GaN, pair made of Li in an interstitial position and Fe replacing Ga (Li_i–Fe_Ga), charge +1, spin 5/2, about Cs symmetry, nucleus: N with 3 Ga at 1.94 to 1.95 Å and 1 Fe at 1.96 Å, 1.96 Å from the atom with the most spin, mean of 2 alike / r2SCAN on HSE06 geometries / ¹⁴N nuclear quadrupole coupling constant -0.70 MHz / site spin magnetisation (Voronoi-cell integration) 0.190 electrons
β-Si3N4 (P63/m), Mg on Si's site next to Si on N's site, charge 0, spin 1/2, on the N site with 3 Si at a mean 1.73 Å, about Cs symmetry, nucleus: N with 3 Si at 1.72 to 1.77 Å, 4.57 Å from the atom with the most spin / r2SCAN on HSE06 geometries / ¹⁴N nuclear quadrupole coupling constant -1.90 MHz / site spin magnetisation (Voronoi-cell integration) 0.091 electrons
wurtzite AlN (P63mc), W on Al's site, charge -1, spin 2, about Cs symmetry, nucleus: N with 3 Al at 1.83 to 1.86 Å and 1 W at 2.16 Å, 2.16 Å from the atom with the most spin, mean of 2 alike / HSE (remark: sensitive to the k-mesh; the sign means little, as η is near 1) / ¹⁴N nuclear quadrupole coupling constant -0.35 MHz / asymmetry of the EFG tensor 0.99
zinc blende BN, pair made of C replacing B and C replacing B (C_B–C_B), charge +1, spin 1/2, about Cs symmetry, nucleus: N with 1 C at 1.42 Å and 2 B at 1.53 Å, 2.09 Å from the atom with the most spin / PBEsol on HSE06 geometries (remark: the sign means little, as η is near 1) / ¹⁴N nuclear quadrupole coupling constant 3.07 MHz